Q: What does r2SCAN give for ZrTiAuN [Cmcm]?
A: The width of hyperbolic range is 0.00 eV and the mean interband ε2 from 800 to 2500 nm is 37.

Task: estimate the r²SCAN+U result for K2SrNi(NO2)6 [Fm-3].
Answer: electrons per atom (filled shells, O 2p) 4.5 and band centre from the valence band top (filled shells, O 2p) -4.38 eV

Q: What does r²SCAN+U give for NiPtF₆ [P3̄1c]?
A: The mean Bader charge (Ni) is 1.55 e, the mean Bader charge (Pt) is 2.07 e and the mean Bader charge (F) is -0.60 e.

Q: What does r2SCAN give for La₂Au₃Ga [Imm2]?
A: The electrons per atom (filled shells, Ga 4s) is 1.3, the band centre from the Fermi level (filled shells, Ga 4s) is -6.58 eV, the electrons per atom (filled shells, Ga 4p) is 2.3 and the band centre from the Fermi level (filled shells, Ga 4p) is -2.43 eV.

Q: What does r2SCAN give for FeCoPd₄ [P4/mmm]?
A: The states at the Fermi level is 0.61 per eV per atom.

Task: estimate the r2SCAN result for La₂Al₂Ge₃ [C2/m].
Answer: electrons per atom (filled shells, La 5d) 2.1, band centre from the Fermi level (filled shells, La 5d) -2.66 eV, electrons per atom (filled shells, La 4f) 0.2, band centre from the Fermi level (filled shells, La 4f) -1.80 eV, electrons per atom (filled shells, Al 3p) 1.8 and band centre from the Fermi level (filled shells, Al 3p) -4.51 eV

Task: estimate the r2SCAN result for La₃AuO₆ [P2/m].
Answer: elastic constant (C46) -7.1 GPa

Q: What does r2SCAN give for EuFe₂Si₂ [I4/mmm]?
A: The electrons per atom (filled shells, Si 3p) is 3.0 and the band centre from the Fermi level (filled shells, Si 3p) is -3.15 eV.

Q: What does r2SCAN give for gamma-Na₂BeF₄?
A: The shear modulus is 22.5 GPa, the Young's modulus is 57.6 GPa, the Poisson ratio is 0.28, the density is 2.53 g/cm³, the hydrostatic bulk modulus is 42.1 GPa and the universal anisotropy index is 0.35.
Measurements on it find a density of 2.47 g/cm³ (orthorhombic, 298 K).

Task: estimate the r²SCAN+rVV10 result for NaHgSb [P6₃mc].
Answer: plasma frequency 0.84 eV, rms Fermi velocity 4.20 ×10⁵ m/s, resistivity times mean free path 349 ×10⁻¹⁶ Ω m², lowest plasma frequency 0.63 eV, highest plasma frequency 0.93 eV and resistivity times mean free path along best axis 330 ×10⁻¹⁶ Ω m²

Q: What does r²SCAN+rVV10 give for BPS4 [I222]?
A: The elastic constant (C11) is 178 GPa, the elastic constant (C12) is -1.7 GPa, the elastic constant (C13) is 6.1 GPa, the elastic constant (C22) is 15.7 GPa, the elastic constant (C23) is 11.6 GPa and the elastic constant (C33) is 15.1 GPa.

Task: estimate the r²SCAN+rVV10 shifted to the HSE06 gap result for Ba₄SnTe₅ [I4].
Answer: refractive index at long wavelengths 2.58, electronic permittivity 6.66, refractive index at 589 nm 2.92, birefringence at long wavelengths 0.036, birefringence at 589 nm 0.025 and onset of direct absorption at 1 per μm 2.60 eV

Q: What does r²SCAN+rVV10 give for C18H10CuN4O4 [P-1]?
A: The calculated band gap is 1.67 eV.

Task: estimate the r2SCAN result for Sc2MgAu [P4/mmm].
Answer: width of hyperbolic range 0.00 eV and mean interband ε2 from 800 to 2500 nm 25

Q: What does r2SCAN give for Sc₂FeAuC [P4/mmm]?
A: The bulk modulus is 130 GPa.

Task: estimate the r²SCAN+rVV10 result for C₁₆H₁₄O₆ [Pba2].
Answer: nearest neighbours (H–O) 1.00 Å, nearest neighbours (C–H) 1.08 Å, nearest neighbours (C–O) 1.23 Å and nearest neighbours (C–C) 1.38 Å

Q: What does r2SCAN give for TaFeNi2 [P4/mmm]?
A: The states at Fermi level with spin-orbit coupling is 0.47 per eV per atom and the cohesive energy with spin-orbit coupling is 5.45 eV/atom.

Q: What does r2SCAN give for Sc₃Zr₂Zn [P4/mmm]?
A: The resistivity times mean free path along worst axis is 55.3 ×10⁻¹⁶ Ω m².

Task: estimate the r2SCAN result for ZnMnCr₄S₈ [F4̄3m].
Answer: magnetisation 0.32 T

Task: estimate the r²SCAN+rVV10 result for Tl3OF [P21/m].
Answer: mean Bader charge (Tl) 0.65 e, mean Bader charge (O) -1.17 e and mean Bader charge (F) -0.79 e

Task: estimate the r²SCAN+rVV10 result for CrTiV₂O₁₀ [P4̄m2].
Answer: quadrupole coupling size (Ti) 17.2 MHz, highest NQR line (Ti) 3.68 MHz, field gradient Vzz (V) -9.94 ×10²¹ V/m², field gradient's asymmetry (V) 0.64, quadrupole coupling size (V) 12.5 MHz and highest NQR line (V) 2.56 MHz

Task: estimate the r2SCAN result for Sc2OSe2 [Ibam].
Answer: shear modulus 42.4 GPa, Young's modulus 111 GPa, Poisson ratio 0.31, density 4.82 g/cm³, hydrostatic bulk modulus 96.1 GPa and universal anisotropy index 0.48

Q: What does r²SCAN+rVV10 give for Bi3GaTe6 [Cmc21]?
A: The volume is 34.1 Å³ per atom.

Task: estimate the r2SCAN result for Sc₄P₃Se [Cmmm].
Answer: shear modulus 70.8 GPa, Young's modulus 172 GPa, Poisson ratio 0.21, density 3.82 g/cm³, hydrostatic bulk modulus 100 GPa and universal anisotropy index 0.30

Q: What does r²SCAN+rVV10 give for LiVCl₂F₄ [I4/mmm]?
A: The distance to the next valence band is 0.10 eV.

Task: estimate the r²SCAN+rVV10 result for Ba₃Ag₂As₄ [C2/m].
Answer: mean Bader charge (Ba) 1.33 e, mean Bader charge (Ag) -0.20 e and mean Bader charge (As) -0.90 e

Task: estimate the r2SCAN result for TiIr3Ga2 [Cmmm].
Answer: sizes of spin moments (with spin-orbit coupling, Ir) 0.17 μB and net spin moment (with spin-orbit coupling) 0.59 μB per formula unit

Q: What does r²SCAN+rVV10 give for Sr₆IrAu [C2/m]?
A: The shear modulus is 10.2 GPa, the Young's modulus is 25.6 GPa, the Poisson ratio is 0.26, the density is 4.42 g/cm³, the hydrostatic bulk modulus is 17.1 GPa and the universal anisotropy index is 0.71.

Q: What does r2SCAN give for BaPt2Sb2 [C2/m]?
A: The width of hyperbolic range is 0.00 eV and the mean interband ε2 from 800 to 2500 nm is 27.

Task: estimate the r²SCAN+rVV10 result for CsTlI₂ [P4/mmm].
Answer: electron mass (in the ab plane) 0.42 m_e and electron mass (along c) 0.49 m_e

Q: What does r²SCAN+rVV10 give for K₂Ce₂PuSe₆ [C2/m]?
A: The sizes of spin moments (with spin-orbit coupling, Ce) is 0.74 μB and the sizes of spin moments (with spin-orbit coupling, Pu) is 4.36 μB.

Task: estimate the r2SCAN result for EuCr₂As₂ [I4/mmm].
Answer: unscreened plasma energy of free electrons 2.76 eV, least unscreened plasma energy over polarisations 1.99 eV, lowest plasmon 15.41 eV, sunlight absorbed by an opaque piece 56 %, daylight through a 10 nm film 42 % and width of hyperbolic range 0.00 eV